C14 NbMn₂(10-10) (8.2 Å film) was studied in LDA (remark: doubtful: it includes the strain energy of another functional's geometry), where its surface energy γ equals 3.66 J/m².

Within WC, the (001) surface of SC16 GaAs (Pa-3) (10.4 Å film) is found to have an E_vac − E_CBM of 4.13 eV. As measured, GaAs (cubic, F-43m) has an electron affinity of 4.07 eV.

Vanadium substituting for Nb in Ta₃NbMo₄ (P4/mmm, #123) (1 in 4) was studied in r²SCAN, where its energy of substitution equals 0.28 eV.

A neutral Mg vacancy defect (v(Mg)) (5-fold site) in Mg₃MnN₃ (Cmcm, #63) (28-atom cell) was studied in r²SCAN, where its net spin magnetisation per cell equals 2 Bohr magnetons and its maximum local spin moment equals 1.808 Bohr magnetons.

Within GGA-PBEsol, Ni substituting for Cu (Ni(Cu)) (site 3 of 5) in Ru₂Co₅Cu₅ (P3m1, #156) (20% Ni) is found to have an electronic DOS in a window of about ±0.4 eV centered on the Fermi energy of 1.006 states/eV per atom, a spin polarisation in the vicinity of the Fermi level of -18.67 %, a net spin magnetisation per cell of 6.889 Bohr magnetons and a maximum local spin moment of 1.669 Bohr magnetons.

TiMnGaC (P6₃mc, #186) was studied in MACE-MPA-0 (machine-learned potential), where its elastic modulus C44 equals 82.22 GPa, its VRH Poisson's ratio equals 0.215, its polycrystalline longitudinal elastic wave velocity vl equals 6.039 km s⁻¹, its polycrystalline shear wave velocity equals 3.639 km s⁻¹ and its ΘD (elastic) equals 519.3 K.

Heusler DyPd₂Sn was studied in HSE, where its computed bandgap energy equals 0.00 eV.

Within HLE16, the (11-20) surface of KBiSe2 (R3m) (6.3 Å film) is found to have an E_vac − E_CBM of 3.81 eV.

A (101) film of Mg2Pt4Pd2B (about 9 Å thick ({111} on the underlying cubic axes), with Hg for the outermost Mg) was studied in LDA (remark: doubtful), where its electronic DOS in a window of about ±0.2 eV centered on the Fermi energy equals 0.586 states/eV per atom.

Ta₃VW₄ (P4/mmm, #123) was studied in HSE, where its computed bandgap energy equals 0.00 eV.

Ba₂VO₄(001) (I4/mmm, #139) (19.9 Å film) was studied in PBEsol+DMFT, where its maximum long-time d-shell magnetic moment in the paramagnetic phase equals 0.982 Bohr magnetons and its largest instantaneous d-electron local moment equals 1.557 Bohr magnetons.

Within GGA-PBEsol, Sn substituting for In (Sn(In)) in Mg₃In (P6₃/mmc, #194) (1 in 12) (remark: doubtful) is found to have an energy of substitution of -0.18 eV.

Within GGA-PBEsol, a neutral Cr-on-V antisite (next to 4 Cr, 1 Mn and 9 V) in V4CrMn (P4/mmm) (24-atom cell) is found to have an electronic DOS in a window of about ±0.4 eV centered on the Fermi energy of 0.828 states/eV per atom.

Within LDA, NbMnRu₂ (C2/m, #12) is found to have an electronic DOS in a window of about ±0.4 eV centered on the Fermi energy of 0.755 states/eV per atom, a spin polarisation in the vicinity of the Fermi level of 12.46 % and a maximum local spin moment of 3.034 Bohr magnetons.

Within r²SCAN+D3(BJ), TiPdIn(10-10) (P6₃/mmc, #194) (4.0 Å film) is found to have a surface energy γ of 1.91 J/m².

Within MEAM (force field), FeCo₂Ni₂(11-20) (R3m, #160) (4.9 Å film) is found to have a surface energy γ of 2.09 J/m².

A neutral Sc vacancy defect (v(Sc)) in L12 ScAl₃ (32-atom cell, Sc-rich) was studied in PET-OMat-S (machine-learned potential), where its E_f equals 2.41 eV.

Within GGA-PBEsol, Pd₇InSb₂(100) (I4/mmm, #139) (4.0 Å film) is found to have an electronic DOS in a window of about ±0.2 eV centered on the Fermi energy of 0.597 states/eV per atom.

Within r²SCAN, a neutral Sb vacancy (site 1 of 3) in Ga7P2As2Sb3 (Cm) (42-atom cell) is found to have an average outward movement of the atoms coordinating the defect site of -0.412 Å and a largest atomic shift in the host crystal of 0.647 Å.

Lu substituting for Hf (Lu(Hf)) in Hf₂Ge (I4/mcm, #140) (1 in 16) was studied in GGA-PBEsol, where its energy of substitution equals 0.48 eV.

Within HSE, Ba₂LaTaO₆ (R-3, #148) is found to have a computed max. energy gap near EF of 5.188 eV and a computed electronic gap between occupied and empty levels of 5.188 eV.

Within HSE, Cu₅In (Cmmm, #65) (remark: doubtful: it includes the strain energy of another functional's geometry) is found to have an enthalpy of formation of -0.01 eV atom⁻¹.

Within DD-RSH-CAM, Bi substituting for S in chalcopyrite CuGaS2 (I-42d) (1 in 16) is found to have a computed electronic gap between occupied and empty levels of 0.875 eV, a net spin magnetisation per cell of 1 Bohr magnetons and a maximum local spin moment of 0.250 Bohr magnetons.

Within GGA-PBEsol, SnPbGe4Si10 (Amm2) is found to have a VRH Poisson's ratio of 0.230, a polycrystalline longitudinal elastic wave velocity vl of 5.913 km s⁻¹, a polycrystalline shear wave velocity of 3.500 km s⁻¹ and a ΘD (elastic) of 408.8 K.